Si-N bond breaking by acid hydrolysis (H3O⁺ in water, Si3N4 cluster model Si(NHSiH3)F2-NHSiH3), 3 further explicit waters, etchant at 1 mol/L, an alternative to the lowest path found, associative path / ωB97M-V/C-PCM//B3LYP-D4 (remark: this method missed its lab check; ωB97M-V's Si-N barriers are far below those from measured etch rates) / Gibbs energy barrier at 25 °C (largest rise from the reactants or any minimum reached first) 53.4 kJ/mol
the aqueous cleavage of the Si-O bond of Si(OSiH3)2F-OSiH3 (a cluster model of SiO2) by HF2⁻, 3 further explicit waters, etchant at 1 mol/L, an alternative to the lowest path found, associative path / ωB97M-V/C-PCM//B3LYP-D4 (remark: this method missed its lab check) / Gibbs energy barrier at 25 °C (largest rise from the reactants or any minimum reached first) 60.2 kJ/mol
the aqueous cleavage of the Si-O bond of SiF2-O in the ring SiF2O(SiH2O)4 (a cluster model of SiO2) by acid hydrolysis with H3O⁺, 3 further explicit waters, etchant at 1 mol/L, associative path / r²SCAN-D4/SMD//B3LYP-D4 (remark: this method missed its lab check; probably too high, as the hydronium must stay beside the bond) / Gibbs energy barrier at 25 °C (largest rise from the reactants or any minimum reached first) 74.8 kJ/mol / log10 of the Eyring rate per bond in s⁻¹ (25 °C, 1 mol/L of etchant) -0.3
the aqueous cleavage of the Si-C bond of Si(CH2SiH3)2(OH)-CH2SiH3 (a cluster model of SiC or SiCO) by HF2⁻, 3 further explicit waters, etchant at 1 mol/L, associative path / r²SCAN-D4/SMD//B3LYP-D4 (remark: this method missed its lab check) / Gibbs energy barrier at 25 °C (largest rise from the reactants or any minimum reached first) 147.8 kJ/mol / log10 of the Eyring rate per bond in s⁻¹ (25 °C, 1 mol/L of etchant) -13.1
aqueous cleavage of the Ge-Ge bond of GeH3-GeH3 (a cluster model of germanium) by F⁻, 3 further explicit waters, etchant at 1 mol/L, direct path with no adduct / r²SCAN-D4/SMD//B3LYP-D4 (remark: this method missed its lab check; ωB97M-V's barriers for Ge and SiGe are far above those from measured etch rates) / Gibbs energy barrier at 25 °C (largest rise from the reactants or any minimum reached first) 139.5 kJ/mol / log10 of the Eyring rate per bond in s⁻¹ (25 °C, 1 mol/L of etchant) -11.6
silicon–hydrogen bond cleavage by the HF2⁻ ion in water for silicon modeled as a SiH(SiH3)2-H cluster, 1 further explicit water, etchant at 1 mol/L, associative path / r²SCAN-D4/SMD//B3LYP-D4 (remark: this method missed its lab check; B3LYP-D4 and ωB97M-V disagree, so the saddle may be misplaced; with so few waters the separated reactants lie too high, so the etchant seems too reactive) / Gibbs energy barrier at 25 °C (largest rise from the reactants or any minimum reached first) 87.2 kJ/mol / log10 of the Eyring rate per bond in s⁻¹ (25 °C, 1 mol/L of etchant) -2.5
Si–C bond cleavage in the SiC or SiCO cluster model SiF3-CH(SiH3)2 by HF in aqueous solution, 3 further explicit waters, etchant at 1 mol/L, an alternative to the lowest path found, associative path / ωB97M-V/C-PCM//B3LYP-D4 (remark: this method missed its lab check) / Gibbs energy barrier at 25 °C (largest rise from the reactants or any minimum reached first) 163.6 kJ/mol
the aqueous cleavage of the Ge-H bond of GeH(GeH3)2-H (a cluster model of germanium) by HF with H3O⁺, 3 further explicit waters, etchant at 1 mol/L, its parts already together, direct path with no adduct / PBE0-D3(BJ)/SMD//B3LYP-D4 (remark: this method missed its lab check; ωB97M-V's barriers for Ge and SiGe are far above those from measured etch rates) / Gibbs energy barrier at 25 °C (largest rise from the reactants or any minimum reached first) 130.1 kJ/mol / log10 of the Eyring rate per bond in s⁻¹ (25 °C, 1 mol/L of preassociated etchant) -10.0